Calculated properties

Task: estimate the DFT-HSE06 result for Fe_Mo in free-standing monolayer 2H-MoSe2.
Answer: maximum stable defect charge q_max 1 e and stable charge state, min. -1 e

Q: What does scalar-relativistic Hartree-Fock give for the nitrogen–molybdenum neutral-atom pair in isolation (for the lowest-energy unrestricted determinant found) (remark: unlike r2SCAN's)?
A: The N_α − N_β at R = 0.7 Å is 3 and the N_α − N_β at R = 0.8 Å is 3.

Task: estimate the r2SCAN+rVV10 result for yttrium-doped Hf0.5Zr0.5O2 in the polar Pca2_1 phase, Y on 6.25% of cation sites with compensating V_O on 1.56% of O sites ((001) epitaxial film, biaxial strain of +1%, alloy modelled by one Hf15Zr15Y2O63 SQS, spatially uniform switching via a tetragonal structure) (remark: this method missed its lab check; the tetragonal structure is no minimum here, so the path may pass by others; real films switch at far lower fields).
Answer: homogeneous-switching coercive field from the path's steepest slope, forward 10.4 MV/cm and E_c (intrinsic, max. path slope, backward) 8.8 MV/cm

Task: estimate the LDA on r2SCAN+rVV10 geometries result for Zr in place of Hf at the 180° domain wall on (010) in polar orthorhombic (Pca21) HfO2 (with the tetragonal pattern kept and the polar layers in register, charge 0, defect at (0, 0, 0) of the non-polar parent's cell, one defect per 53 Å² of wall, wall moving with oxygen staying in its cation tetrahedron) (remark: not checked against measurements).
Answer: energy barrier for the domain wall to step through the defect in the easier direction 0.150 eV, migration barrier for the domain-wall step through the defect, harder direction 0.185 eV, ΔE_barrier for the DW to pass the defect, overall, easier direction 0.218 eV, overall activation energy for the domain wall to cross the defect, harder direction 0.223 eV and activation energy for motion of an equal area of pristine domain wall 0.191 eV

Task: estimate the r2SCAN+rVV10 result for the reaction Si-O + HF → Si-F + H-O of one molecule with one Si-O bond in low-density a-SiO2 (encounter complex before reaction at one typical 1.61 Å bond, first shell of attacked Si: 4 O, of departing O: 2 Si, angle at O 146°) (remark: the glass is a bond-switching model).
Answer: Si–O distance for the scissile bond (attacked to departing atom) 1.60 Å, interatomic distance from the attacked Si center to the F of the reacting molecule 3.73 Å, distance between the attacking molecule's fluorine and the transferring hydrogen 0.94 Å and distance of the transferred hydrogen atom from the leaving oxygen atom 3.14 Å

Task: estimate the PBEsol on r2SCAN geometries result for the recoil ejection of O from the surface of monolayer of MoS2, then modified (S replaced by O: 0.7 per nm²) (PKA: O with 3 O–Mo bonds to the surface, depth from topmost atom: 0.54 Å, direction: outward normal, cell: 1.40 nm², temperature: 0 K) (remark: not checked against measurements).
Answer: unrelaxed removal energy of neutral O (all atoms fixed) 7.63 eV

Q: What does ωB97M-V//PBE0-D3(BJ) give for the gas-phase reaction InMe2Et → InHMe2 + C2H4 (remark: not checked against measurements)?
A: The single-step enthalpy barrier at 298 K is 151.3 kJ mol⁻¹, the Gibbs free energy of activation at 298 K and 1 bar (one step) is 162 kJ mol⁻¹, the Gibbs free energy of activation at 500 K and 1 bar (one step) is 167 kJ mol⁻¹ and the Gibbs free energy of activation at 700 K and 1 bar (one step) is 172 kJ mol⁻¹.

Q: What does DFT-r2SCAN give for an In atom (neighbours O at 2.03, 2.06, 2.10 and 2.16 Å; nearest metal Ga at 3.19 Å; 4.99 Å from the defect) at an O vacancy (charge +1; the missing O was bonded to 1 In and 2 Ga; nearest metals In at 1.9 Å, Ga at 1.9 Å, Ga at 2.3 Å, Ga at 3.1 Å and Ga at 3.7 Å) in a-InGaO (In:Ga = 1:2) (remark: a learned potential made the glass; this form is never the stable one in HSE06)?
A: The s-orbital spin population in the atom's PAW sphere is 0.004 electrons, the n_p↑ − n_p↓ within the atomic PAW sphere is 0.003 electrons and the d component of the site-projected spin magnetisation (PAW sphere) is 0.001 electrons.

Q: What does DFT-HSE06 give for Al on N's site in a stack of amorphous SiO2 between TiN(001) electrodes with 1.7 more O per nm² (2.0 Å from the electrode's outer plane at interface 1, at a site bonded to 5 Ti, 8.6×10¹³ per cm²) (remark: one site in one model; the defect moves or rebonds away from this site)?
A: The Q_Bader(Al) is 0.92 e.

Q: What does LAK on r2SCAN geometries give for an O atom (bonded to 2 In and 2 Zn; 2.94 Å from the defect) at an O vacancy holding one H (charge -1; as H on metal; the missing O was bonded to 1 In and 3 Zn; nearest metals Zn at 1.9 Å, Zn at 2.0 Å, Zn at 2.1 Å, In at 2.1 Å and Zn at 3.0 Å) in a-InZnO (In:Zn = 1:3) (remark: such values missed their lab check; a learned potential made the glass; it may ionize in a larger cell; metals trap two of the electrons, and in HSE06 such forms are almost never as stable as charge +1)?
A: The ¹⁷O quadrupole coupling constant (C_Q) is -3.31 MHz.

Q: What does PBEsol on rescaled r2SCAN geometries give for a free-standing 0.98 nm diameter [110] nanowire of TiN in Fm-3m (24 atoms per repeat, as Ti12N12) (remark: a lower magnetic state may have been missed)?
A: The density of states at the Fermi level is 0.355 states/(eV atom).

Task: estimate the HSE06-D3(BJ)//r2SCAN+rVV10 result for a neutral Mg atom on Ga's site in clean GaN(10-10) with its in-plane lattice constants changed by +3.0% (surface cell area 1.40 nm²) (remark: r2SCAN+rVV10 missed its lab check; a carrier lies partly on the slab's underside; its electronic state is in doubt; may include the trapping of the dopant's carrier).
Answer: ΔE_seg from layer 6 to the surface layer, negative when the atom prefers the surface layer -1.41 eV, segregation energy from the 6th to the 2nd atomic layer, negative if favorable -0.34 eV, E(layer 3) − E(layer 6) -0.61 eV and segregation energy from the sixth to the fourth atomic layer, negative if favourable -0.41 eV